Computed values

[PET-OMat-S (machine-learned potential)] SiGe3 [P-4m2], Cu_i (q = 0), 32-atom host supercell, Si-rich regime: formation energy E_f = 1.48 eV
[GGA-PBEsol] Cs3Rb3Cl3IBr2 [Cmm2], Rb_i (q = 0), 36-atom supercell, referenced to the pure elements: formation energy E_f = 2.98 eV
[GGA-PBE] Ti8Si7Ge [P2/m], V_Si (q = 0) (site 3 of 5), 32-atom supercell, referenced to the pure elements: formation energy E_f = 1.95 eV
[PET-OMAD-S (machine-learned potential)] BAlPSb [Pmm2], B_P (q = 0), 32-atom supercell, referenced to the pure elements: formation energy E_f = 0.47 eV
[r²SCAN] MgZn4O5 [R3m], V_O (q = 0) (site 2 of 5), 30-atom supercell, referenced to the pure elements: formation energy E_f = 5.80 eV
[GGA-PBEsol] tetragonal LaNbO4, V_La (q = 0), 24-atom supercell, referenced to the pure elements: formation energy E_f = 14.83 eV
[rVV10] SnO [Pmn21], O_i (q = 0), +2.4% biaxial (010) strain, 32-atom supercell, Sn-rich conditions: formation energy E_f = 1.71 eV
[PBE+D3(BJ)] Al2SeS [P-6m2], S_Al (q = 0) (next to 1 Al and 3 Se), 72-atom supercell, referenced to the pure elements: formation energy E_f = 2.13 eV
[SevenNet-l3i5+D3(BJ) (machine-learned potential)] Al2CTe [R3m], neutral H interstitial, 64-atom cell, from the pure elements: formation energy E_f = -0.10 eV
[PBEsol+D3] defect chalcopyrite CdGa2Se4 [I-4], V_Ga (q = 0) (site 1 of 2), 35-atom supercell, referenced to the pure elements (remark: doubtful: it includes the strain energy of another functional's geometry): formation energy E_f = 3.69 eV
[GGA-PBE] AlB2-type MnB2 [P6/mmm], neutral Mn-on-B antisite, 24-atom cell, B-rich: formation energy E_f = 4.47 eV
[GGA-PBEsol] HfZrGe2O8 [P422], neutral Ge vacancy, 24-atom cell, from the pure elements: formation energy E_f = 11.35 eV
[PET-OMat-S (machine-learned potential)] CsRbPdCl6 [F-43m], Cu_i (q = 0), 36-atom supercell, referenced to the pure elements: formation energy E_f = -0.36 eV
[MACE-MPA-0 (machine-learned potential)] CrW3C2N2 [Fmm2], Cr_W (q = 0) (next to 4 C and 2 N), 24-atom supercell, -2.4% in-plane biaxial strain, (001)-oriented in the ordered crystal's frame, pure-element reservoirs: formation energy E_f = -0.53 eV
[GGA-PBE] Al4PAs3 [Pmm2], V_Al (q = 0) (next to 4 As), referenced to the elemental phases, 32 atoms per supercell, biaxial ε_∥ = -2.4% in (001) (remark: doubtful: it includes the strain energy of another functional's geometry): formation energy E_f = 3.46 eV
[DFT-LDA] In3GaAl2Sb6 [P3m1], In_Sb (q = 0) (next to 4 Al), 36-atom supercell, referenced to the pure elements (remark: doubtful: it includes the strain energy of another functional's geometry): formation energy E_f = 1.85 eV
[TPSS] ZrTiN2 [R-3m], Zr_Ti (q = 0), 28-atom supercell, referenced to the pure elements (remark: doubtful: it includes the strain energy of another functional's geometry): formation energy E_f = 0.05 eV
[PET-OMat-S (machine-learned potential)] TiRh3 [Pm-3m], Rh_Ti (q = 0), 32-atom host supercell, Ti-rich regime: formation energy E_f = 3.59 eV
[r²SCAN] ScInSi2O7 [C2], neutral Si interstitial, 33-atom cell, from the pure elements: formation energy E_f = 3.78 eV
[MACE-MPA-0 (machine-learned potential)] C15 ScNi2, Sc_Ni (q = 0), 24-atom host supercell, Ni-rich regime: formation energy E_f = 3.05 eV
[PBE+D2] B3NP2 [Imm2], O_i (q = 0), 30-atom supercell, referenced to the pure elements (remark: doubtful: it includes the strain energy of another functional's geometry): formation energy E_f = 0.70 eV
[DFT-LDA] Sc7AlN8 [Cmmm], V_Sc (q = 0) (site 2 of 3), 32-atom supercell, referenced to the pure elements: formation energy E_f = 9.85 eV
[GGA-PBE] Ti3Ta3Al2C4 [P-3m1], neutral Ti vacancy (3-fold site), 48-atom cell, from the pure elements (remark: doubtful: it includes the strain energy of another functional's geometry): formation energy E_f = 4.96 eV
[GGA-PBEsol] C3Si3N8 [Pm], V_N (q = 0) (site 4 of 8), 42-atom supercell, referenced to the pure elements: formation energy E_f = 2.14 eV